{"formula": "CrNbB2", "sg": "Amm2, no. 38", "xc": "r2SCAN", "density of electronic states g(E) within roughly 0.2 eV on either side of the Fermi level [states/eV per atom]": 0.512, "mean Fermi speed [10⁵ m/s]": 3.888}
{"formula": "AuWZr2", "sg": "P4/mmm, no. 123", "xc": "LDA", "density of electronic states g(E) within roughly 0.2 eV on either side of the Fermi level [states/eV per atom]": 0.790, "mean Fermi speed [10⁵ m/s]": 4.154}